Calculations on the (100) facet of BaMg$_{2}$O$_{3}$ (Immm) (7.1 Å thin film) with DFT-PBEsol yield a surface formation energy of 1.24 J/m^2. Calculations on a neutral O vacancy (site 5 of 5) in H4MnPO5F (P-1) (24-atom cell) with r2SCAN+rVV10 yield a mean radial displacement of the defect's first coordination shell (positive outward) of -0.221 Å and a maximum atomic displacement in the host lattice of 0.590 Å. Calculations on Cd4OSe2S (Pc) with SevenNet-l3i5+D3(BJ) (machine-learned potential) yield a mean atomic volume of 24.2 Å³/atom. With HISS, we obtain for a neutral missing germanium atom in a sheet of NbGeTe$_{4}$ (cell size N$_{atoms}$ = 36) an electronic DOS in a window of about ±0.4 eV centered on the Fermi energy of 0.253 states/eV per atom. Calculations on silver on the rhodium site in CeRh$_{2}$Si$_{2}$ (I4/mmm) (1 of 10 replaced) with MACE-MPA-0 (machine-learned potential) yield a substitution energy E$_{sub}$ of 2.07 eV. With hybrid DFT (HSE06), we obtain for LiInSe$_{2}$ (R$\bar{3}$m) a computed lowest direct band-gap energy E$_{dir}$ of 1.873 eV. In the lab, LiInSe2 (orthorhombic, Pna21) shows a band gap of 2.86 eV (direct). With hybrid DFT (HSE06), we obtain for the (10$\bar{1}$0) facet of YAu$_{4}$Zn$_{3}$ (R$\bar{3}$m) (5.1 Å thin film) (remark: doubtful: it includes the strain energy of another functional's geometry) a surface formation energy of 0.89 J/m^2. Calculations on the (100) facet of V$_{5}$Al$_{3}$ (I$\bar{4}$m2) (3.7 Å thin film) with hybrid DFT (HSE06) yield an electronic DOS in a window of about ±0.2 eV centered on the Fermi energy of 0.419 states/eV per atom. Calculations on a substitutional F impurity at the O site (F_O) in Ba2HfNbO6 (I4/mmm, no. 139) (1/18 substitution) with DFT (r2SCAN) yield a lattice constant a of 5.876 Å, a unit-cell parameter c of 8.279 Å, an average of the 2 shortest interatomic distances from the doping site of 2.191 Å and a volume change per atom of 0.887 %. With hybrid DFT (HSE06), we obtain for a (110) thin film of Zr$_{3}$Ag$_{5}$ (~7 Å thick, outermost Ag replaced by Au) an electronic DOS in a window of about ±0.2 eV centered on the Fermi energy of 0.427 states/eV per atom. Calculations on lead on the arsenic site in Zr$_{4}$C$_{2}$SbAs (P$\bar{6}$m2) (1 of 4 replaced) with SCAN yield an electronic DOS in a window of about ±0.4 eV centered on the Fermi energy of 0.446 states/eV per atom. Calculations on Ir$_{4}$Co (I4/m) with SCAN+rVV10 yield an electronic DOS in a window of about ±0.2 eV centered on the Fermi energy of 0.820 states/eV per atom, a spin polarisation of the electronic states near the Fermi level of -13.23 % and a maximum site-projected spin moment of 1.924 μ_B. With hybrid DFT (HSE06), we obtain for a neutral missing tellurium atom in a sheet of ordered ZrSe$_{1.5}$Te$_{0.5}$ (cell size N$_{atoms}$ = 36) (remark: doubtful) a work function φ of 4.77 eV. With HSEsol, we obtain for the (110) facet of Ca$_{3}$MgIn$_{4}$ (P4/mmm) (5.3 Å thin film) a computed band-gap energy of 0.00 eV. Calculations on the (010) facet of LaTl$_{5}$Te$_{4}$ (C2/m) (6.9 Å thin film) with DFT-PBEsol yield an E$_{vac}$ − E$_{CBM}$ of 3.75 eV. Calculations on Pd$_{3}$CuZn$_{2}$ (P4/mmm) with DFT (r2SCAN) yield an electronic DOS in a window of about ±0.4 eV centered on the Fermi energy of 0.270 states/eV per atom. Calculations on a neutral missing platinum atom (11-fold site) in CrPt$_{5}$P (P4/mmm) (28-atom host supercell, chemical potentials taken from the elemental phases) with DFT-PBEsol yield a formation energy of 1.30 eV. Calculations on the (110) facet of NaAuC$_{2}$ (P4/mmm) (5.3 Å thin film) with HSEsol yield a computed band-gap energy of 3.04 eV. With r2SCAN+D3(BJ), we obtain for a neutral missing tin atom (site 1 of 3) in Sr$_{2}$Pd$_{3}$InSn$_{4}$ (P$\bar{4}$m2) (cell size N$_{atoms}$ = 30) an electronic DOS in a window of about ±0.4 eV centered on the Fermi energy of 0.451 states/eV per atom. Calculations on ordered Sr$_{0.5}$Ca$_{2.5}$Zn$_{2}$ (P4/mmm) with PET-OMat-S (machine-learned potential) yield a mean atomic volume of 29.4 Å³/atom. With SevenNet-l3i5 (machine-learned potential), we obtain for neutral niobium on the nickel site (site 5 of 5) in NbCrNi$_{14}$ (P4/mmm) (32-atom host supercell, chemical potentials taken from the elemental phases) a formation energy of -0.18 eV. With DFT-PBEsol, we obtain for the (100) facet of BaAgSF (P4/nmm) (16.8 Å thin film) a surface formation energy of 0.64 J/m^2. With PET-OMat-S (machine-learned potential), we obtain for ordered Rb$_{0.5}$Li$_{0.5}$Cl (P4/nmm) a formation energy per atom of -2.03 eV atom⁻¹. With DFT (r2SCAN), we obtain for ZnIn$_{2}$SSe$_{3}$ (P1) a lattice constant a of 5.686 Å, a lattice parameter b of 5.693 Å and a unit-cell parameter c of 7.005 Å.